Simulation summary

| Crystal | Case | Functional | Remark | E$_T$,vert(+1→0) − E$_V$(Al$_{0.25}$Ga$_{0.75}$N) [eV] | Energy gained by relaxing the defect in charge state 0 from the geometry of charge state +1 [eV] | ΔQ between the relaxed geometries of charge states +1 and 0 [amu^½ Å] |
|---|---|---|---|---|---|---|
| vacancy on the Ga site near the interface of Si$_3$N$_4$ on both polar surfaces of Al$_{0.25}$Ga$_{0.75}$N | 5.8 Å into the Al$_{0.25}$Ga$_{0.75}$N from interface 1, the metal face, (0001), of Al$_{0.25}$Ga$_{0.75}$N against Si$_3$N$_4$, site bonded to 4 N | hybrid DFT (HSE06) | one site in one model; a metastable level; the defect moves or rebonds away from this site; this method missed its lab check; includes rebonding | 2.82 | 1.83 | 10.7 |